Calculated properties

3C-SiC (#216), Hf_C, charge +2, Hf relaxed off the site, like an interstitial beside a vacancy, no free-carrier scattering, 1e20 defects/cm³
functional: r2SCAN + T-matrix and Boltzmann transport
remark: this method missed its lab check on dopants that give free carriers
mean phonon-defect scattering rate from the mass change alone (2 THz): 3.7 ns⁻¹
mean phonon-defect scattering rate from the mass change alone (3 THz): 44 ns⁻¹
mean phonon-defect scattering rate from the mass change alone (4 THz): 650 ns⁻¹
mean phonon-defect scattering rate from the mass change alone (6 THz): 150 ns⁻¹
mean phonon-defect scattering rate from the mass change alone (8 THz): 67 ns⁻¹
mean phonon-defect scattering rate from the mass change alone (12 THz): 78 ns⁻¹

α-Al₂O₃, H_O, charge +1, no free-carrier scattering, 1e20 defects/cm³
functional: PBEsol (partly with r2SCAN force constants) + T-matrix and Boltzmann transport
remark: the same calculation in r2SCAN missed its lab check on dopants that give free carriers
mean phonon-defect scattering rate from the mass change alone (2 THz): 0.023 ns⁻¹
mean phonon-defect scattering rate from the mass change alone (3 THz): 0.11 ns⁻¹
mean phonon-defect scattering rate from the mass change alone (4 THz): 0.32 ns⁻¹
mean phonon-defect scattering rate from the mass change alone (6 THz): 1.4 ns⁻¹
mean phonon-defect scattering rate from the mass change alone (8 THz): 2.6 ns⁻¹
mean phonon-defect scattering rate from the mass change alone (12 THz): 14 ns⁻¹

C (#227), Al_C, charge +1, 2 unpaired electrons, no free-carrier scattering, 1e20 defects/cm³
functional: HSE06 (partly with r2SCAN force constants) + T-matrix and Boltzmann transport
remark: the same calculation in r2SCAN missed its lab check on dopants that give free carriers; leaves out scattering by the defect's spin or reorientation; rough, as its spin state depends on the k-points
mean phonon-defect scattering rate from the mass change alone (4 THz): 0.067 ns⁻¹
mean phonon-defect scattering rate from the mass change alone (6 THz): 0.39 ns⁻¹
mean phonon-defect scattering rate from the mass change alone (8 THz): 1.5 ns⁻¹
mean phonon-defect scattering rate from the mass change alone (12 THz): 16 ns⁻¹
mean phonon-defect scattering rate from the mass change alone (16 THz): 92 ns⁻¹
mean phonon-defect scattering rate from the mass change alone (24 THz): 55 ns⁻¹

diamond cubic Si (#227), Fe_Si, charge -1, 1 unpaired electron, no free-carrier scattering, 1e20 defects/cm³
functional: PBEsol (partly with r2SCAN force constants) + T-matrix and Boltzmann transport
remark: the same calculation in r2SCAN missed its lab check on dopants that give free carriers; leaves out scattering by the defect's spin or reorientation; rough, as its electronic state depends on the k-points
mean phonon-defect scattering rate from the mass change alone (1 THz): 0.034 ns⁻¹
mean phonon-defect scattering rate from the mass change alone (1.5 THz): 0.20 ns⁻¹
mean phonon-defect scattering rate from the mass change alone (2 THz): 0.85 ns⁻¹
mean phonon-defect scattering rate from the mass change alone (3 THz): 20 ns⁻¹
mean phonon-defect scattering rate from the mass change alone (4 THz): 36 ns⁻¹
mean phonon-defect scattering rate from the mass change alone (6 THz): 21 ns⁻¹

wurtzite AlN, Re_Al, neutral, 1e20 defects/cm³
functional: r2SCAN + T-matrix and Boltzmann transport
remark: this method missed its lab check
mean phonon-defect scattering rate from the mass change alone (2 THz): 7.4 ns⁻¹
mean phonon-defect scattering rate from the mass change alone (3 THz): 130 ns⁻¹
mean phonon-defect scattering rate from the mass change alone (4 THz): 550 ns⁻¹
mean phonon-defect scattering rate from the mass change alone (6 THz): 88 ns⁻¹
mean phonon-defect scattering rate from the mass change alone (8 THz): 56 ns⁻¹
mean phonon-defect scattering rate from the mass change alone (12 THz): 76 ns⁻¹

beta-Ga2O3 (C2/m), Hf on Ga's site, octahedral Ga site, charge +1, no free-carrier scattering, 1e20 defects/cm³
functional: HSE06 (partly with r2SCAN force constants) + T-matrix and Boltzmann transport
remark: the same calculation in r2SCAN missed its lab check on dopants that give free carriers
mean phonon-defect scattering rate from the mass change alone (1.5 THz): 1.5 ns⁻¹
mean phonon-defect scattering rate from the mass change alone (2 THz): 8.6 ns⁻¹
mean phonon-defect scattering rate from the mass change alone (3 THz): 83 ns⁻¹
mean phonon-defect scattering rate from the mass change alone (4 THz): 54 ns⁻¹
mean phonon-defect scattering rate from the mass change alone (6 THz): 26 ns⁻¹

BN (#216), P_N, neutral, 1e20 defects/cm³
functional: r2SCAN + T-matrix and Boltzmann transport
remark: this method missed its lab check
mean phonon-defect scattering rate from the mass change alone (3 THz): 0.043 ns⁻¹
mean phonon-defect scattering rate from the mass change alone (4 THz): 0.14 ns⁻¹
mean phonon-defect scattering rate from the mass change alone (6 THz): 0.89 ns⁻¹
mean phonon-defect scattering rate from the mass change alone (8 THz): 3.8 ns⁻¹
mean phonon-defect scattering rate from the mass change alone (12 THz): 49 ns⁻¹
mean phonon-defect scattering rate from the mass change alone (16 THz): 75 ns⁻¹

MgO (Fm-3m), B on Mg's site, neutral, 1 unpaired electron, B relaxed off the site, 1e20 defects/cm³
functional: PBEsol (partly with r2SCAN force constants) + T-matrix and Boltzmann transport
remark: the same calculation in r2SCAN missed its lab check; leaves out scattering by the defect's spin or reorientation
mean phonon-defect scattering rate from the mass change alone (2 THz): 0.029 ns⁻¹
mean phonon-defect scattering rate from the mass change alone (3 THz): 0.15 ns⁻¹
mean phonon-defect scattering rate from the mass change alone (4 THz): 0.47 ns⁻¹
mean phonon-defect scattering rate from the mass change alone (6 THz): 2.4 ns⁻¹
mean phonon-defect scattering rate from the mass change alone (8 THz): 11 ns⁻¹
mean phonon-defect scattering rate from the mass change alone (12 THz): 14 ns⁻¹

wurtzite ZnO (P63mc), Na on Zn's site, charge -1, no free-carrier scattering, 1e20 defects/cm³
functional: r2SCAN + T-matrix and Boltzmann transport
remark: this method missed its lab check on dopants that give free carriers
mean phonon-defect scattering rate from the mass change alone (1.5 THz): 0.34 ns⁻¹
mean phonon-defect scattering rate from the mass change alone (2 THz): 1.0 ns⁻¹
mean phonon-defect scattering rate from the mass change alone (3 THz): 9.2 ns⁻¹
mean phonon-defect scattering rate from the mass change alone (4 THz): 25 ns⁻¹

zinc-blende Ge₀.₅Si₀.₅, Sn_Si, ordered model, neutral, 1e20 defects/cm³
functional: PBEsol (partly with r2SCAN force constants) + T-matrix and Boltzmann transport
remark: the same calculation in r2SCAN missed its lab check; the real, disordered material conducts heat much less well
mean phonon-defect scattering rate from the mass change alone (0.5 THz): 0.020 ns⁻¹
mean phonon-defect scattering rate from the mass change alone (1 THz): 0.40 ns⁻¹
mean phonon-defect scattering rate from the mass change alone (1.5 THz): 3.6 ns⁻¹
mean phonon-defect scattering rate from the mass change alone (2 THz): 47 ns⁻¹
mean phonon-defect scattering rate from the mass change alone (3 THz): 28 ns⁻¹
mean phonon-defect scattering rate from the mass change alone (4 THz): 23 ns⁻¹

hexagonal GaN, O_N, charge +1, no free-carrier scattering, 1e20 defects/cm³
functional: r2SCAN + T-matrix and Boltzmann transport
remark: this method missed its lab check on dopants that give free carriers
mean phonon-defect scattering rate from the mass change alone (1 THz): 3.6e-05 ns⁻¹
mean phonon-defect scattering rate from the mass change alone (1.5 THz): 0.00018 ns⁻¹
mean phonon-defect scattering rate from the mass change alone (2 THz): 0.00056 ns⁻¹
mean phonon-defect scattering rate from the mass change alone (3 THz): 0.0028 ns⁻¹
mean phonon-defect scattering rate from the mass change alone (4 THz): 0.011 ns⁻¹
mean phonon-defect scattering rate from the mass change alone (6 THz): 0.017 ns⁻¹

ZnInGaO₄ (#160), As_In, ordered model, neutral, 1e20 defects/cm³
functional: r2SCAN + T-matrix and Boltzmann transport
remark: this method missed its lab check; the real, disordered material conducts heat much less well
mean phonon-defect scattering rate from the mass change alone (0.5 THz): 0.0018 ns⁻¹
mean phonon-defect scattering rate from the mass change alone (1 THz): 0.028 ns⁻¹
mean phonon-defect scattering rate from the mass change alone (1.5 THz): 0.15 ns⁻¹
mean phonon-defect scattering rate from the mass change alone (2 THz): 0.40 ns⁻¹
mean phonon-defect scattering rate from the mass change alone (3 THz): 11 ns⁻¹
mean phonon-defect scattering rate from the mass change alone (4 THz): 9.1 ns⁻¹

zinc-blende InP (#216), Ta_In, charge +2, no free-carrier scattering, 1e20 defects/cm³
functional: r2SCAN + T-matrix and Boltzmann transport
remark: this method missed its lab check on dopants that give free carriers
mean phonon-defect scattering rate from the mass change alone (0.5 THz): 0.019 ns⁻¹
mean phonon-defect scattering rate from the mass change alone (1 THz): 0.55 ns⁻¹
mean phonon-defect scattering rate from the mass change alone (1.5 THz): 13 ns⁻¹
mean phonon-defect scattering rate from the mass change alone (2 THz): 20 ns⁻¹
mean phonon-defect scattering rate from the mass change alone (3 THz): 11 ns⁻¹

zinc-blende GaAs, Nb_Ga, neutral, 2 unpaired electrons, 1e20 defects/cm³
functional: HSE06 (partly with r2SCAN force constants) + T-matrix and Boltzmann transport
remark: the same calculation in r2SCAN missed its lab check; leaves out scattering by the defect's spin or reorientation; from a small supercell, whose images affect the defect strongly
mean phonon-defect scattering rate from the mass change alone (0.5 THz): 0.0012 ns⁻¹
mean phonon-defect scattering rate from the mass change alone (1 THz): 0.024 ns⁻¹
mean phonon-defect scattering rate from the mass change alone (1.5 THz): 0.22 ns⁻¹
mean phonon-defect scattering rate from the mass change alone (2 THz): 2.1 ns⁻¹
mean phonon-defect scattering rate from the mass change alone (3 THz): 3.5 ns⁻¹
mean phonon-defect scattering rate from the mass change alone (4 THz): 0.58 ns⁻¹

cubic AlP, B_P, charge -2, no free-carrier scattering, 1e20 defects/cm³
functional: PBEsol (partly with r2SCAN force constants) + T-matrix and Boltzmann transport
remark: the same calculation in r2SCAN missed its lab check on dopants that give free carriers
mean phonon-defect scattering rate from the mass change alone (1 THz): 0.022 ns⁻¹
mean phonon-defect scattering rate from the mass change alone (1.5 THz): 0.12 ns⁻¹
mean phonon-defect scattering rate from the mass change alone (2 THz): 0.41 ns⁻¹
mean phonon-defect scattering rate from the mass change alone (3 THz): 3.3 ns⁻¹
mean phonon-defect scattering rate from the mass change alone (4 THz): 14 ns⁻¹
mean phonon-defect scattering rate from the mass change alone (6 THz): 39 ns⁻¹

zinc-blende BP (#216), W_B, charge +1, 2 unpaired electrons, no free-carrier scattering, 1e20 defects/cm³
functional: PBEsol (partly with r2SCAN force constants) + T-matrix and Boltzmann transport
remark: the same calculation in r2SCAN missed its lab check on dopants that give free carriers; leaves out scattering by the defect's spin or reorientation; from a small supercell, whose images affect the defect strongly
mean phonon-defect scattering rate from the mass change alone (1.5 THz): 1.7 ns⁻¹
mean phonon-defect scattering rate from the mass change alone (2 THz): 7.9 ns⁻¹
mean phonon-defect scattering rate from the mass change alone (3 THz): 220 ns⁻¹
mean phonon-defect scattering rate from the mass change alone (4 THz): 470 ns⁻¹
mean phonon-defect scattering rate from the mass change alone (6 THz): 66 ns⁻¹
mean phonon-defect scattering rate from the mass change alone (8 THz): 66 ns⁻¹